First-principles data

compound, symmetry, theory, result, observed
orthorhombic Cs2MnS2, "Ibam, orthorhombic", r²SCAN, density 3.88 g/cm³; energy above competing phases -41 meV/atom; cohesive energy 3.44 eV/atom, -
FeHfCl6, P-31c, r2SCAN+U+rVV10, density 3.74 g/cm³; energy above competing phases -13 meV/atom, -
tetragonal HgThV2O8, "I-4m2, tetragonal", r²SCAN, density 6.44 g/cm³; energy above competing phases -15 meV/atom; cohesive energy 5.82 eV/atom, -
monoclinic Ag2VO2(PO4), "C2/m, monoclinic", r2SCAN+rVV10, density 5.49 g/cm³; energy above competing phases -14 meV/atom; cohesive energy 5.03 eV/atom, -
L12 PtCu3, -, r²SCAN, density 12.81 g/cm³; energy above competing phases -21 meV/atom; cohesive energy 4.50 eV/atom; states at Fermi level 0.39 per eV per atom, -
tetragonal Y8InSe4, "I4/m, tetragonal", r²SCAN, density 5.30 g/cm³; energy above competing phases 95 meV/atom; cohesive energy 4.77 eV/atom; states at Fermi level 0.51 per eV per atom, -
BiSc3Te2, Immm, r2SCAN+rVV10, density 6.45 g/cm³; energy above competing phases 49 meV/atom; cohesive energy 4.52 eV/atom; states at Fermi level 0.62 per eV per atom, -
trigonal Bi4GeSe7, "P-3m1, trigonal", r2SCAN+rVV10, density 7.24 g/cm³; energy above competing phases 16 meV/atom; cohesive energy 3.14 eV/atom, -
Ca4MgSn3, I4/mcm, r2SCAN+rVV10, density 3.77 g/cm³; energy above competing phases 48 meV/atom; cohesive energy 3.32 eV/atom; states at Fermi level 0.18 per eV per atom, -
orthorhombic YRhO3, "Pnma, orthorhombic", r²SCAN, density 6.99 g/cm³; energy above competing phases -45 meV/atom; cohesive energy 6.06 eV/atom, -
cubic SnS2, "Fd-3m, cubic", r2SCAN+rVV10, density 4.36 g/cm³; energy above competing phases -81 meV/atom; cohesive energy 3.69 eV/atom, "SnS2 (P-3m1): cohesive energy 3.49 eV per atom (heats of formation); SnS2 (hexagonal, P-3m1): density 4.5 g/cm³"
tetragonal CeMg4Rh2, "P42/mnm, tetragonal", r²SCAN, density 5.07 g/cm³; energy above competing phases -3 meV/atom; cohesive energy 3.58 eV/atom; states at Fermi level 0.66 per eV per atom, -
cubic Ag3TiSe4, "P-43m, cubic", r²SCAN, density 4.76 g/cm³; energy above competing phases 47 meV/atom; cohesive energy 3.44 eV/atom; states at Fermi level 0.58 per eV per atom, -
cubic Cr4SiS8, "F-43m, cubic", r²SCAN, density 3.48 g/cm³; energy above competing phases 47 meV/atom; cohesive energy 4.17 eV/atom, -
orthorhombic Ni3As2, "Ibam, orthorhombic", r²SCAN, density 8.21 g/cm³; energy above competing phases 31 meV/atom; cohesive energy 4.19 eV/atom; states at Fermi level 0.45 per eV per atom, Ni3As2 (tetragonal): density 7.86 g/cm³ (273 K)
orthorhombic ZnAl2GeN4, "Pmn21, orthorhombic", r²SCAN, density 4.73 g/cm³; energy above competing phases -3 meV/atom; cohesive energy 4.94 eV/atom, -
triclinic Cu3MgV4O14, "P1, triclinic", r2SCAN+U+rVV10, density 3.70 g/cm³; energy above competing phases 18 meV/atom, -
rhombohedral PaV3O6, "R3, rhombohedral", r²SCAN, density 6.91 g/cm³; energy above competing phases 43 meV/atom; cohesive energy 6.65 eV/atom, -
3C-SiC, -, r²SCAN, density 3.22 g/cm³; energy above competing phases -299 meV/atom; cohesive energy 6.44 eV/atom, "density 3.21 g/cm³ (β (3C), 293 K), cohesive energy 6.15 eV per atom (zincblende)"
rhombohedral La2Ni3Rh, "R-3m, rhombohedral", r²SCAN, density 9.16 g/cm³; energy above competing phases 42 meV/atom; cohesive energy 4.95 eV/atom; states at Fermi level 0.67 per eV per atom, -
Pr2Ga, Pnma, rev-vdW-DF2, density 6.89 g/cm³; energy above competing phases 10 meV/atom; states at Fermi level 0.98 per eV per atom, -
rhombohedral Ge3As2Te6, "R-3m, rhombohedral", r2SCAN+D4, density 6.28 g/cm³; energy above competing phases 43 meV/atom, "density 6.29 g/cm³ (trigonal, X-ray density)"
Mn2SiO4, Pnma, r²SCAN, density 4.17 g/cm³; energy above competing phases -12 meV/atom; cohesive energy 5.63 eV/atom, "density 4.1545 g/cm³ (olivine, 298 K, X-ray diffraction)"
hexagonal Ti3AlC2, "P63/mmc, hexagonal", r2SCAN+rVV10, density 4.27 g/cm³; energy above competing phases -9 meV/atom; cohesive energy 6.55 eV/atom; states at Fermi level 0.28 per eV per atom, "density 4.25 g/cm³ (hexagonal MAX phase, theoretical density)"
patrónite (VS4), -, r2SCAN+rVV10, density 2.83 g/cm³; energy above competing phases -28 meV/atom; cohesive energy 4.11 eV/atom, density 2.82 g/cm³ (patronite)
tetragonal Fe5Pt4, "I4/mmm, tetragonal", r²SCAN, density 14.19 g/cm³; energy above competing phases 61 meV/atom; cohesive energy 5.35 eV/atom; states at Fermi level 0.59 per eV per atom, -
BaCaFeN2, C2/m, r²SCAN, density 4.41 g/cm³; energy above competing phases 35 meV/atom; cohesive energy 4.43 eV/atom, -
perovskite MgGeO3, Pnma, r²SCAN, density 5.25 g/cm³; energy above competing phases 100 meV/atom; cohesive energy 5.07 eV/atom, "MgGeO3 (ilmenite, R-3): density 4.97 g/cm³"
trigonal KFeMo2O8, "P-3m1, trigonal", r2SCAN+U, density 3.48 g/cm³; energy above competing phases -7 meV/atom, KFeMo2O8 (P-3c1): density 3.48 g/cm³ (X-ray density)
rhombohedral CdAlSbTe, "R3m, rhombohedral", r2SCAN+rVV10, density 5.11 g/cm³; energy above competing phases 15 meV/atom; cohesive energy 2.96 eV/atom, -
double perovskite LiSr2ReO6, "I4/m, tetragonal", r2SCAN+rVV10, density 6.43 g/cm³; energy above competing phases -34 meV/atom; cohesive energy 5.69 eV/atom, -
tetragonal SbTe3, "P4/mmm, tetragonal", r2SCAN+rVV10, density 6.69 g/cm³; energy above competing phases 124 meV/atom; cohesive energy 2.53 eV/atom; states at Fermi level 0.568 per eV per atom, -